First-principles data

- tetragonal AlBa2O3F [No. 129]: DFT-r2SCAN VB1–VB2 splitting 0.00 eV
- monoclinic USr2Li3Se6 [No. 12]: r2SCAN+rVV10 shifted to the HSE06 gap calculated absorption threshold measured from the band-gap energy 0.23 eV, photon energy at which the direct absorption coefficient reaches 10 μm⁻¹ 2.65 eV, α_direct at λ = 589 nm 0.00 per μm, ideal solar cell efficiency for a 0.5 μm thick absorber with direct absorption only 13.8 %